Computed values

RbZnP (P63/mmc), (0001) surface / r2SCAN meta-GGA (remark: may be polar) / surface energy: 0.9 J m⁻²
TlBi11O6F24 (P1), (110) surface / r²SCAN+rVV10 / surface energy: 0.5 J m⁻²
GaSiCN (P3m1), (20-21) surface / r2SCAN meta-GGA (remark: may be polar) / surface energy: 3.0 J m⁻²
Ag12Cu4TeBr15 (I-43m), (110) surface / r2SCAN meta-GGA (remark: perhaps lowered by a distortion) / surface energy: 0.1 J m⁻²
Ca12IrPb4 (Im-3m), (211) surface / r2SCAN meta-GGA / surface energy: 0.6 J m⁻²
Li2PrNdTe4 (P2/m), (10-1) surface / r2SCAN meta-GGA / surface energy: 0.4 J m⁻²
Ni3RhSe8 (R-3), (10-11) surface / r2SCAN meta-GGA / surface energy: 0.4 J m⁻²
CaCoNiSi2 (I-4m2), (105) surface / r2SCAN meta-GGA / surface energy: 1.5 J m⁻²
VPt2N (R3m), (0001) surface / r2SCAN meta-GGA / surface energy: 0.8 J m⁻²
nickel pyrovanadate (P21/c), (10-1) surface / r²SCAN+U / surface energy: 0.8 J m⁻²
K4SnSe4 (Pnma), (011) surface / r2SCAN meta-GGA / surface energy: 0.2 J m⁻²
Sr3SbI3 (I4132), (100) surface / r2SCAN meta-GGA / surface energy: 0.2 J m⁻²